At the RPBE on rescaled r2SCAN geometries level, an isolated [100] nanowire with a diameter of 0.99 nm, made of tantalum(III) nitride in Fm3̄m, no. 225 (Ta₁₆N₁₆ per period, 32 atoms in total) (remark: this method missed its lab check on elements' work functions) shows an electron work function of 3.16 eV.